Calculated properties

1. AuScF4 in R-3m: PBE (remark: doubtful) orientationally averaged effective hole mass (harmonic average) 4.591 m₀
2. HfTi2O6 in P-3m1, #164: LDA orientationally averaged effective hole mass (harmonic average) 0.646 m₀